BaAlBO3F2 (P-62c), -1.5% uniaxial strain along [0001] by r2SCAN → average electron effective mass 0.46 m₀
tetragonal BaI4Li2 (P-42m, no. 111) by PBEsol → average electron effective mass 0.36 m₀